Computed values

the study of adsorption in HSE06+D4 (starting from r2SCAN's structures) run on As2BeGe (110) [I-42d, #122] finished: energy of adsorption of sulfur from D4-corrected HSE06 = -0.41 eV